Calculated properties

[r2SCAN+rVV10] Y-doped polar orthorhombic ZrO2 (Pca2₁) with Y on 12.5% of cation sites and charge-compensating vacancies on 3.12% of O sites, (001) film at 0% biaxial strain, one quasi-random Zr28Y4O62 cell (remark: a more distorted form of the stress-free polar phase is lower): average dynamical charge of Y, Born (transverse) = 3.99 e, average dynamical charge of Zr, Born (transverse) = 5.29 e, average dynamical charge of O, Born (transverse) = -2.65 e
[r2SCAN+rVV10] tetragonal (P42/nmc) HfO2 with Y on 12.5% of the cation sites and compensating vacancies on 3.12% of the O sites, clamped to the polar phase's (001) plane at -2% biaxial strain, in its own lowest orientation, one quasi-random Hf28Y4O62 cell (remark: the tetragonal cell is distorted, and is tetragonal only on average): average dynamical charge of Y, Born (transverse) = 3.95 e, average dynamical charge of Hf, Born (transverse) = 5.20 e, average dynamical charge of O, Born (transverse) = -2.60 e